DFT results

With r²SCAN+rVV10, we obtain for the reaction Si-O + NH3 → Si-NH2 + H-O of one molecule with one Si-O bond in B- and P-doped silica glass with B:P:Si = 3:2:14 (simulated as Si28B6P4O75) (at one 1.64 Å bond picked as typical, with the attacked Si bonded to 4 O, and the leaving O to 2 Si at an angle of 128° to the bond, with the molecule beside it, before it reacts) (remark: the glass is a bond-switching model; other bonds change too) a distance from the attacked Si to the leaving O of 1.64 Å, a distance from the attacked Si to the molecule's N of 4.05 Å, a distance from the molecule's N to the transferred H of 1.02 Å and a distance from the leaving O to the transferred H of 3.40 Å.

Calculations on the reaction Si-O + H2S → Si-SH + H-O of one molecule with one Si-O bond in SiO2 (amorphous) (at one 1.63 Å bond picked for a low transition state, with the attacked Si bonded to 4 O, and the leaving O to 2 Si at an angle of 117° to the bond, in the product) with r²SCAN+rVV10 (remark: a learned potential made the glass) yield a distance from the attacked Si to the leaving O of 2.18 Å, a distance from the attacked Si to the molecule's S of 2.13 Å, a distance from the molecule's S to the transferred H of 2.48 Å and a distance from the leaving O to the transferred H of 0.98 Å.